* SrNbNiAs2 [I-4m2]: r2SCAN meta-GGA ρλ along the worst axis 33.8 ×10⁻¹⁶ Ω m², transport spin polarisation 19 %
* Mg3Pd3Zn2 [Immm]: r2SCAN meta-GGA ρλ along the worst axis 18.8 ×10⁻¹⁶ Ω m²
* Sr2MgAu3Sb4 [P-4m2]: r2SCAN+rVV10 ρλ along the worst axis 382 ×10⁻¹⁶ Ω m²
* HfTaPd6 [P6_3/mmc]: r2SCAN meta-GGA ρλ along the worst axis 52.6 ×10⁻¹⁶ Ω m²
* Ba2MgZn3 [Cmcm]: r2SCAN meta-GGA ρλ along the worst axis 85.2 ×10⁻¹⁶ Ω m²
* Ni7GeP2 [I4/mmm]: r2SCAN meta-GGA ρλ along the worst axis 26.8 ×10⁻¹⁶ Ω m², transport spin polarisation 28 %
* VRh6Ga [P4/mmm]: r2SCAN meta-GGA ρλ along the worst axis 14.0 ×10⁻¹⁶ Ω m²
* Sr2Pd4ZnIn3 [P-4m2]: r2SCAN meta-GGA ρλ along the worst axis 30.0 ×10⁻¹⁶ Ω m²